Calculated properties

Q: What does r²SCAN give for electron self-trapping in Ca₂SnO₄ (calcium tin oxide) (space group #74) (remark: no self-trapped carrier was found)?
A: The E_trap is 0.00 eV.

Q: What does HSE give for Nb vacancy in Ba2TmNbO6 (space group Fm-3m) (remark: 4f levels left out)?
A: The E(-1/+3) - E_VBM is 1.62 eV, the E_CBM - E(-1/+3) is 2.88 eV, the E(-5/-1) - E_VBM is 2.07 eV and the E_CBM - E(-5/-1) is 2.42 eV.

Task: estimate the r²SCAN with HSE06 band edges result for Bi vacancy in Bi14O16(SeO4)5 (space group C2) (site 4c at 0.24 0 0.82, in equilibrium with the phases into which the crystal would decompose).
Answer: ΔEf(q = +1) with the Fermi energy at the VBM -0.20 eV, ΔEf(q = 0) with the Fermi energy at the VBM 1.55 eV, ΔEf(q = -1) with the Fermi energy at the VBM 3.43 eV, ΔEf(q = -2) with the Fermi energy at the VBM 5.15 eV and ΔEf(q = -3) with the Fermi energy at the VBM 6.35 eV

Task: estimate the r²SCAN+rVV10 result for a self-trapped hole in delta-GaSe (space group P63mc) (remark: no self-trapped carrier was found).
Answer: E_trap 0.00 eV

Q: What does r²SCAN give for the (102) ZnErAsO surface (space group #129) (terminated by ZnO over As)?
A: The surface energy is 0.77 J/m^2.

Task: estimate the r²SCAN result for electron self-trapping in AgBi₃O₁₀P₂ (space group #1).
Answer: E_trap 0.75 eV, depth of the level below the bottom of the conduction band 2.04 eV, distortion energy E_dist 1.29 eV and hopping barrier 0.42 eV

Task: estimate the HSE result for Cr substituting for Ge (CrGe) in CaGeO₃ garnet (4a (0, 0.25, 0.12)) (remark: further charges may be stable).
Answer: E(+1/+2) - E_VBM 1.31 eV, E_CBM - E(+1/+2) 3.27 eV, E(0/+1) - E_VBM 2.53 eV and E_CBM - E(0/+1) 2.04 eV

Q: What does RPA+ on r²SCAN's orbitals give for N migration by the interstitial mechanism in BeO (wurtzite, charge -3) (remark: this method missed its lab check)?
A: The migration energy Em for 3D transport is 3.01 eV.